According to B2GP-PLYP-D3(BJ)//ωB97X-D3(BJ), the gas-phase ion-pair formation e⁻ + PtCl2(PMe3) → PtCl2⁻ + PMe3⁺ + e⁻ (remark: not checked against measurements) has a thermochemical threshold energy at 0 K of 7.50 eV.

According to hybrid DFT (HSE06), Pt at an interstitial site in alpha-aluminum oxide (charge +1, spin 1/2, about C1 symmetry, nucleus: O with 3 Al at 1.84 to 2.06 Å and 1 Pt at 2.05 Å, 2.05 Å from the atom with the most spin) has an isotropic ¹⁷O hyperfine coupling a of -41.6 MHz, an axial ¹⁷O hyperfine coupling b (A∥ = a + 2b) of -16.5 MHz, a quadrupole coupling eQVzz/h of ¹⁷O of -3.29 MHz, a field-gradient asymmetry η of 0.64, a net spin on the atom (in its Voronoi cell) of 0.093 electrons and a net s spin on the atom (in its PAW sphere) of 0.005 electrons.

At the DFT (r2SCAN) level, the (11-20) surface of Zn (P63/mmc) (15.7 Å slab, relaxed in the 1×1 cell, cut between atomic planes 1.30 Å apart, on one of the slab's two faces, for the Zn atom 2.40 Å below the outermost atom) (remark: may depend on the slab's thickness) shows an outward displacement from the bulk site of -0.03 Å, a lateral displacement from the bulk site (the lower of its 2 distinct values) of 0.23 Å, a lateral displacement from the bulk site (the higher of its 2 distinct values) of 0.27 Å, a Bader charge of -0.01 e, a shortest Zn-Zn distance (the lower of its 2 distinct values) of 2.542 Å and a shortest Zn-Zn distance (the higher of its 2 distinct values) of 2.553 Å.

According to DD-PBE0 on HSE06 geometries, Ta substituting for Si in zinc blende Si₀.₅Ge₀.₅ (an ordered alloy, charge 0, spin 1/2, about D2d symmetry, nucleus: Ge with 4 Si at 2.40 Å, 8.21 Å from the atom with the most spin, mean of 8 alike) has a net spin on the atom (in its Voronoi cell) of 0.001 electrons.

At the r2SCAN+rVV10 level, the etch reaction MnCl2(s) + Hacnac(g) → MnCl(acnac)(g) + HCl(g) (acnac = 4-iminopent-2-en-2-olate) of MnCl₂ (bulk) (R-3m) shows an overall reaction energy per atom removed of 2.24 eV.

At the HSE06+D3(BJ)//r2SCAN+rVV10 level, a 2-atom Ti cluster on bare wurtzite ZnO(10-10) (lowest form found, including any reaction with the surface) (remark: the same calculation in r2SCAN+rVV10 missed its lab check; may include a change of the surface itself; an atom lies within the surface; it reacts with the surface, and a lower structure may well be missing; the program warned about an electronic state) shows a binding energy per atom against isolated adatoms (positive if bound) of 0.32 eV.

According to DFT (r2SCAN), hexagonal TaN (tantalum mononitride) (P-62m, #189) (ε-phase structure, in tension along [2-1-10], other stresses relaxed) has a true tensile stress (at 15% tensile strain) of 52.4 GPa, a true tensile stress (at 17.5% tensile strain) of 56.7 GPa, a true tensile stress (at 19% tensile strain) of 57.7 GPa, a true tensile stress (at 19.6% tensile strain) of 57.9 GPa, a true tensile stress (at 20% tensile strain) of 58.0 GPa and a true tensile stress (at 20.6% tensile strain) of 56.3 GPa.

At the harmonic transition-state theory on RPBE//rev-vdW-DF2 level, the loss of one H atom from adsorbed CHCCHCHCCH to the Rh(100) surface, leaving CHCCHCHCC* and H* shows a log10 of the forward rate constant in s⁻¹ (200 °C) of 5.9, a log10 of the forward rate constant in s⁻¹ (300 °C) of 7.2, a log10 of the forward rate constant in s⁻¹ (400 °C) of 8.2, a log10 of the backward rate constant in s⁻¹ (300 °C, per site at unit coverages) of 6.9 and a log10 of the reaction probability per collision from the gas (300 °C) of 0.0.

According to rev-vdW-DF2//r2SCAN+rVV10, acetic acid adsorbed on β-Si3N4(0001) with 6.0 Si-H and 6.0 NH per nm² (coverage 0.67 per nm², intact) (remark: not checked against measurements) has an adsorption energy (negative if bound) of -0.50 eV.

At the optB88-vdW//rev-vdW-DF2 level, the reaction Co(iPr-amd)2* → Co(CH3CH(CH3)NC(CH3)NC(CH3)CH3)(iPr-amd)* + H* on Co/Si-terminated CoSi(100) precovered with 2.6 CH3 per nm² (1.56 nm² cell, iPr-amd: N,N'-diisopropylacetamidinate) (remark: the same calculation in rev-vdW-DF2 missed its lab check on clean surfaces' barriers; the barrier may be far too high, as the path may not begin at the reactant's lowest pose) shows an energy of the transition state relative to the gas-phase reactant of -2.58 eV.

According to PBE0-D3(BJ)/SMD//B3LYP-D4, the NH₃-promoted aqueous-phase hydrolysis of the Ge-Si linkage in the Ge(SiH₃)₃-SiH₃ cluster representing SiGe (3 further explicit waters, etchant at 1 mol/L, an alternative to the lowest path found, direct path with no adduct) (remark: this method missed its lab check; ωB97M-V's barriers for Ge and SiGe are far above those from measured etch rates) has a Gibbs energy barrier at 25 °C (largest rise from the reactants or any minimum reached first) of 185.2 kJ/mol.

According to hybrid DFT (HSE06), B hopping between interstitial positions in zinc blende gallium antimonide (path: the lowest for long-range travel, charge +1) (remark: a rival form or path lies close; not checked against measurements) has a lowest principal value of the saddle's elastic dipole less the ground state's orientation average (positive if it expands the crystal) of -1.6 eV, a middle principal value of the saddle's elastic dipole less the ground state's orientation average (positive if it expands the crystal) of 3.2 eV and a highest principal value of the saddle's elastic dipole less the ground state's orientation average (positive if it expands the crystal) of 10.0 eV.